DFT results

[HSE06] periclase (MgO), O-site N, charge +2, spin 1/2, about C2v symmetry, nucleus: Mg with 5 O at 1.93 to 2.16 Å and 1 N at 1.98 Å, 1.98 Å from the atom with the most spin, mean of 2 alike (remark: this charge is never the stable one): magnesium-25 quadrupole coupling constant eQV_zz/h = 10.9 MHz, quadrupole asymmetry parameter = 0.63, Voronoi atomic spin population ρ = -0.003 electrons, s-orbital spin population in the atom's PAW sphere = -0.001 electrons, p contribution to the site's PAW-sphere spin magnetisation = -0.002 electrons, N_d↑ − N_d↓ in the atom's PAW sphere = -0.001 electrons